DFT results

PBEsol at r²SCAN's lattice gives P_{O} in bixbyite indium(III) oxide [Ia-3, no. 206] (charge state +1, C1 symmetry) a bond length r(P–O) in the defect centre of 1.700 angstrom.